Simulation summary

DFT-HSE06 run on TiCo2Si, (110) film, about 8 Å thick, with Fe for the outermost Co (remark: doubtful) finished: average DOS within approximately ±0.2 eV of the Fermi level = 0.476 states/eV per atom